Simulation summary

crystal & symmetry & functional & result \\
\hline
Y4Pd2In5 & P2/m & r2SCAN & width of hyperbolic range 0.00 eV; mean interband ε2 from 800 to 2500 nm 39 \\
Ni$_2$ZnCdF$_8$ & Cmmm, No. 65 & r2SCAN+U & formation energy -2.40 eV/atom \\